Computed values

Formula	Symmetry	System	Method	Remark	Result
gas-phase SiH2Cl2 activation by Cu(acac) leading to the oxidative addition product CuH(SiHCl2)(acac)	-	acac: acetylacetonate	PBE0-D3(BJ)//ωB97X-D3(BJ)	the same calculation in ωB97M-V missed its lab check on transition metals' reaction enthalpies; a species has a lower, rearranged form; a species is a high-lying triplet, not what would really form	reaction enthalpy ΔH_r (298 K) 154.3 kJ/mol
potassium interstitial in amorphous W36Si14N50	-	relaxed from the largest voids, mean over sites	RPBE on r²SCAN geometries	the same calculation in r2SCAN missed its lab check; a learned potential made the glass; the glass settled further at some sites; other atoms move most in some hops; single hops understate the barrier to diffusion	minimum single-hop barrier 2.43 eV; saddle-point solution energy of the lowest-barrier hop vs. bulk K 2.96 eV
decomposition of surface-bound H2 to 2 surface-bound hydrogen atoms on Rh(211) already carrying 5.6 Cl per nm²	-	1.07 nm² cell	rev-vdW-DF2	-	stretched H–H distance of the dissociating bond in the transition state 1.15 Å; transition-state imaginary-mode wavenumber with immobile slab atoms, sign dropped 717 cm-1; net charge on the adsorbate at the saddle point (Bader partitioning) 0.01 e; zero-point energy correction to the forward activation energy -0.08 eV
reaction Co(iPr-amd)2(g) + Si2H6(g) → Co(s) + 2 SiH3N(C(CH3)(NCH(CH3)2))(CH(CH3)2)(g)	-	iPr-amd: N,N'-diisopropylacetamidinate	ωB97M-V with measured sublimation enthalpies	this method missed its lab check	ΔH_r at 298 K -2.03 eV
Al on Ga's site near the interface of amorphous HfO2 on amorphous InGaZnO4	-	2.9 Å into the amorphous InGaZnO4 from interface 1	TASK	one site in one model; the glass itself may hold the carrier; involves a charge at which the stack's own anions bond to each other; the same calculation in HSE06 missed its lab check	E(+2/0) − E_V, with E_V of amorphous InGaZnO4 0.10 eV
amorphous mixed oxide of indium, gallium and zinc in the atomic proportions 2:3:1	-	O atom (bonded to 2 Ga and 1 Zn; 2.48 Å from the defect) at interstitial H (charge -1; as H on metal; nearest metals Ga at 1.7 Å, In at 2.2 Å, Ga at 2.8 Å, Zn at 2.9 Å and In at 3.0 Å)	r2SCAN	such values missed their lab check; a learned potential made the glass; usually not the lowest form at this charge; includes a lasting rearrangement of the glass	C_Q (e²qQ/h) of ¹⁷O 5.05 MHz; electric-field-gradient (EFG) asymmetry η 0.64
Bi at the Σ7 (321)[-111] symmetric tilt grain boundary in bcc Mo	-	substituting for Mo 2.3 Å from the boundary plane, one solute atom per 0.93 nm²	r2SCAN	this method missed its lab check	dopant or impurity segregation energy, bulk Mo substitutional site as zero (negative if trapped) -1.06 eV
bare m-HfO2(-111) surface	-	ligand transfer O* + COCl2 → O-COCl* + Cl*, which hands Cl to a top Hf atom (originally bonded to 6 O), 1.31 nm² cell	r²SCAN+rVV10	the saddle may be that of another motion	Bader charge of the reacting Hf atom at the transition state 2.70 e; Bader charge of the reacting O atom at the transition state -1.24 e; Bader charge of the reacting C atom at the transition state 1.41 e; Bader charge of the reacting Cl atom at the transition state -0.16 e
gaseous B(OH)	-	name: hydroxoboron	binary-encounter-Bethe (BEB) theory on Hartree-Fock orbitals with an ωB97M-V threshold	this method missed its lab check	maximum total ionisation cross section by electron impact 3.63 Å²
monoclinic ZrO2	P21/c	Ca on Zr's site, charge -1, spin 1/2, about C1 symmetry, nucleus: Zr with 7 O at 2.05 to 2.26 Å, 4.77 Å from the atom with the most spin	DD-PBE0 on HSE06 geometries	this charge is never the stable one; the isotropic part is numerically unsure by about 3 MHz; the isotropic part lacks core polarization	⁹¹Zr isotropic hyperfine coupling constant -1.24 MHz
[La(C2O4)2(H2O)4]− in water	-	dodecahedral, singlet, ligand bound by 4 carboxyl O; ligand, in any protonation state: oxalate	ωB97M-V/SMD//B3LYP-D4 with no outer waters	-	La IAO atomic charge 1.66 e; mean intrinsic atomic orbital charge per oxalate ligand -1.59 e; mean net charge per inner-sphere water molecule in the intrinsic atomic orbital basis 0.13 e; max q_IAO(H) 0.425 e
4H-silicon carbide	-	carbon–fluorine complex (C_Si–F_C), 4H polytype, charge 0, spin 1/2, on the hexagonal site of Si and the quasi-cubic site of C, about Cs symmetry, nucleus: Si with 4 C at 1.87 to 2.00 Å, 3.22 Å from the atom with the most spin	HSE06	the isotropic part lacks core polarization	²⁹Si a_iso -73.4 MHz; axial component b of the ²⁹Si hyperfine tensor (A∥ = a + 2b) -7.39 MHz
vitreous GeO2	-	reaction Ge-O + NH3 → Ge-NH2 + H-O of one molecule with one Ge-O bond, at one 1.76 Å bond picked as typical, with the attacked Ge bonded to O at 1.76, O at 1.76, O at 1.76 and O at 1.77 Å, and the leaving O to 2 Ge at an angle of 126° to the bond	transition-state theory on r²SCAN+rVV10	not checked against measurements; a learned potential made the glass; other bonds change too; may be several orders of magnitude too high; the highest of 2 saddles; includes the molecule's move from another atom, where it may react more easily; a higher saddle may lie on the way; no tunnelling or back reaction	log10(k/s⁻¹) at 25 °C, with the molecule already next to the bond -17.9
clean (10-10) facet of GaN	-	ordered monolayer of the thiol C12H10S (R-SH → RS* + H*, R = biphenyl-4-yl, H* on a surface anion), 3.04 molecules per nm², 1 per cell	optB88-vdW on rev-vdW-DF2 geometries	not checked against measurements	reaction energy per molecule relative to the uncoated surface and gas-phase molecules (negative = favorable) -3.73 eV
amorphous mixed oxide of indium, gallium and zinc in the atomic proportions 1:3:2	-	Zn atom (bonded to 5 O; 3.57 Å from the defect) at interstitial H (charge -1; as H on metal; nearest metals Zn at 1.6 Å, Ga at 1.9 Å, Ga at 2.7 Å, Zn at 2.7 Å and Zn at 3.6 Å)	LAK on r²SCAN geometries	such values missed their lab check; a learned potential made the glass; usually not the lowest form at this charge	C_Q (e²qQ/h) of ⁶⁷Zn -11.2 MHz
substitutional nitrogen on the carbon site in the vicinity of the polar-face 4H-SiC/SiO2 interface	-	1.5 Å into the 4H-SiC from interface 1, the Si face, (0001), of 4H-SiC against SiO2, at a site bonded to 4 Si	HISS	one site in one model; shallow levels aren't counted	q(E_F = E_VBM), 4H-SiC 1 e; most stable charge state when E_F lies at the CBM of 4H-SiC 0.00 e